{"compound": "Sr6Si2NH", "space_group": "P21/c", "method": "r2SCAN+rVV10", "V/N [Å^3/atom]": 27}